PBE+D3(BJ) gives I substituting for Se (site 1 of 3) in W2Se3Te (P-3m1) (1 in 18) (remark: doubtful: the moment doesn't fit the electron count, so bands are partly filled on this k-mesh) a computed energy gap between occupied and unoccupied states of 0.000 eV. DFT (PBEsol) predicts that Ca2AgGe (Amm2) has a lattice parameter a of 4.569 Å, a b lattice parameter of 3.876 Å, a c-axis lattice parameter of 11.20 Å, a density of 4.364 g cm⁻³, an average nearest-neighbor distance ⟨d_NN⟩ of 2.922 Å and a shortest nearest-neighbor distance of 2.764 Å.